First-principles data

Calculations on Mo(CH2CHCHCH2)3(g) + 24 N2O(g) → Mo(s) + 12 CO2(g) + 9 H2(g) + 24 N2(g) with CCSD(T) with measured sublimation enthalpies yield a reaction enthalpy at 298 K of -73.83 eV.

With ωB97M-V with measured sublimation enthalpies, we obtain for the reaction Ru(C6H6)(chd)(g) + 3 CH3OH(g) → Ru(s) + 2 cyclo[CH2CH2CH2CH2CHCH](g) + 3 HCHO(g) (chd: 1,3-cyclohexadiene) (remark: this method missed its lab check) a reaction enthalpy at 298 K of -0.43 eV.

Calculations on the reaction 1/2 [RhCl(CO)2]2(g) + 1/2 chd(g) → Rh(s) + 1/2 C6H6(g) + 2 CO(g) + HCl(g) (chd: 1,3-cyclohexadiene) with CCSD(T) with measured sublimation enthalpies yield a reaction enthalpy at 298 K of 0.76 eV.

With ωB97M(2) with measured sublimation enthalpies, we obtain for the net deposition reaction IrF6 (g) + 3⁄2 CH3OH (g) -> Ir (s) + 3⁄2 CO (g) + 6 HF (g) (remark: the same calculation in ωB97M-V missed its lab check) a reaction enthalpy at 298 K of -5.59 eV.